DFT results

When a (130) slab of kononovite (NaMg(SO4)F) (top layer 2 O, then OF, from the bulk band edges) is calculated with DFT (r2SCAN), the electron affinity is 1.09 eV.
When a (110) slab of Ca3 Ga2 P4 [C2/c, no. 15] (top layer P, then Ga, from the bulk band edges) is calculated with hybrid DFT (HSE06), the electron affinity is 2.39 eV.
When a (100) slab of Cs1 O12 P4 Tb1 [P2_1, no. 4] (top layer O, then O and P, from the bulk band edges) is calculated with DFT (r2SCAN) (remark: 4f levels left out), the electron affinity is 2.40 eV.
When a (10-14) slab of Ge1 La2 Mg1 O6 [R-3, no. 148] (top layer O, then O and La2MgGeO2, from the bulk band edges) is calculated with DFT (r2SCAN), the electron affinity is 1.80 eV.
We ran hybrid DFT (HSE06) on a (10-10) slab of Cu1 La3 Se7 Sn1 [P6_3, no. 173] (top layer a half-occupied layer of Cu, then Se, from the bulk band edges) and found that its electron affinity is 3.53 eV.
When a (001) slab of palladium(II) oxide chloride [I4_1/amd, no. 141] (top layer a half-occupied layer of Pd, then Cl, from the bulk band edges) is calculated with hybrid DFT (HSE06), the electron affinity is 5.58 eV.
When a (100) slab of C3H12Li2N6O7S [C2/c, no. 15] (top layer H, then HON, from the bulk band edges) is calculated with r2SCAN+rVV10, the electron affinity is 0.25 eV.
In the lab, SiC (phase not stated) shows an electron affinity of 4 eV. We ran hybrid DFT (HSE06) on the (10-11) surface of 21R-SiC [R3m] (ending in C over Si, C, Si and C, from the bulk band edges) and found that its electron affinity is 3.48 eV.
We ran hybrid DFT (HSE06) on a (21-34) slab of O6 Ta3 Ti1 [R-3, no. 148] (top layer TiO2 (out of O6 Ta3 Ti1), then TaO2 (out of O6 Ta3 Ti1), TiTa2O4 (out of O6 Ta3 Ti1), Ta3O4 (out of O6 Ta3 Ti1) and O6 Ta3 Ti1, from the bulk band edges) and found that its electron affinity is 2.86 eV.
When a (10-1) slab of Ge1 Mg1 O8 P2 [C2/m, no. 12] (top layer O, then 3 O, from the bulk band edges) is calculated with DFT (r2SCAN), the electron affinity is 4.51 eV.
We ran r2SCAN+rVV10 on the (512) surface of Ba3SrCa2Te6 [C2/m] (ending in BaCaTe2 (out of Ba3SrCa2Te6) over Ba3SrCa2Te6, from the bulk band edges) and found that its electron affinity is 2.72 eV.
When a (001) slab of vanadium(III) oxide chloride [Pmmn, no. 59] (top layer Cl, then V, from the bulk band edges) is calculated with hybrid DFT (HSE06), the electron affinity is 4.42 eV.
Experiment gives CdS (P63mc) an electron affinity of 4.5 eV. We ran hybrid DFT (HSE06) on the (111) surface of rock-salt CdS [Fm-3m] (ending in half a plane of S over Cd, from the bulk band edges) and found that its electron affinity is 5.87 eV.
When a (110) slab of Ag1 Al1 S1 Te1 [Cc, no. 9] (top layer Ag, then Te, from the bulk band edges) is calculated with hybrid DFT (HSE06), the electron affinity is 3.44 eV.
When a (10-12) slab of Al3 Cl12 Y1 [P3_112, no. 151] (top layer Cl, then Cl and 2 Cl, from the bulk band edges) is calculated with r2SCAN+rVV10, the electron affinity is 3.68 eV.
We ran hybrid DFT (HSE06) on a (010) slab of Ca3 In2 P4 [Pnnm, no. 58] (top layer Ca, then P, from the bulk band edges) and found that its electron affinity is 1.90 eV.
We ran DFT (r2SCAN) on the (110) surface of K3O(NO2) [I4cm] (ending in O over K2O2N2, from the bulk band edges) and found that its electron affinity is 2.52 eV.
We ran DFT (r2SCAN) on a (010) slab of α-zinc molybdenum oxide (top layer a half-occupied layer of O, then ZnMoO (out of Zn2MoO2), a half-occupied layer of O and 3 O, from the bulk band edges) and found that its electron affinity is 3.83 eV.
We ran hybrid DFT (HSE06) on a (11-20) slab of barium hexafluoroplatinate(IV) [R-3m, no. 166] (top layer 2 F, then BaPtF2, from the bulk band edges) and found that its electron affinity is 4.49 eV.
When a (01-12) slab of titanium(II) bromide [P-3m1, no. 164] (top layer Br, then Ti, from the bulk band edges) is calculated with hybrid DFT (HSE06), the electron affinity is 2.53 eV.
We ran hybrid DFT (HSE06) on a (101) slab of La10 S19 [P4_2/n, no. 86] (top layer S (out of LaS), then a half-occupied layer of S, La (out of LaS) and LaS, from the bulk band edges) and found that its electron affinity is 3.88 eV.
When a (100) slab of Ba1 Mn1 O6 Sr1 W1 [F-43m, no. 216] (top layer O, then BaSr, from the bulk band edges) is calculated with r2SCAN+U, the electron affinity is 1.06 eV.
We ran hybrid DFT (HSE06) on the (010) surface of MgCd2Te3 [Cc] (ending in MgCdTe2 over MgCdTe2, from the bulk band edges) and found that its electron affinity is 3.83 eV.
We ran hybrid DFT (HSE06) on a (001) slab of hafnium zirconate [P-1, no. 2] (top layer O, then O and Zr, from the bulk band edges) and found that its electron affinity is 2.88 eV.
When a (10-11) slab of Gd1 Na1 Se2 [R-3m, no. 166] (top layer a half-occupied layer of Na, then Se, from the bulk band edges) is calculated with hybrid DFT (HSE06), the electron affinity is 2.81 eV.
When a (110) slab of F6 Ga2 Mn1 [C2/c, no. 15] (top layer MnF, then 2 F, from the bulk band edges) is calculated with hybrid DFT (HSE06), the electron affinity is 1.66 eV.
When the (010) surface of Sr2Sb2O2S3 [C2/m] (ending in Sr2Sb2O2S3 over Sr2Sb2O2S3, from the bulk band edges) is calculated with DFT (r2SCAN), the electron affinity is 2.64 eV.
We ran hybrid DFT (HSE06) on a (10-11) slab of Rb1 Te2 Y1 [P6_3/mmc, no. 194] (top layer a half-occupied layer of Y, then Rb, from the bulk band edges) and found that its electron affinity is 1.97 eV.
We ran hybrid DFT (HSE06) on a (111) slab of half-Heusler HfPdSn (top layer Sn, then Pd, from the bulk band edges) and found that its electron affinity is 3.73 eV.
We ran hybrid DFT (HSE06) on a (110) slab of Ca2 Ge1 S4 [Pnma, no. 62] (top layer S, then S, from the bulk band edges) and found that its electron affinity is 3.65 eV.
When the (001) surface of Ag2Ga2Te3Se [C2] (ending in Te over Ga, from the bulk band edges) is calculated with hybrid DFT (HSE06), the electron affinity is 4.31 eV.
When a (101) slab of Co3 Rb2 S4 [Ibam, no. 72] (top layer S, then S, from the bulk band edges) is calculated with hybrid DFT (HSE06), the electron affinity is 2.96 eV.